First-principles data

Ru2NiAl2 in I4mm by LAK => near-Fermi-level density of states (DOS, window half-width ≈ 0.2 eV) 0.913 states/eV per atom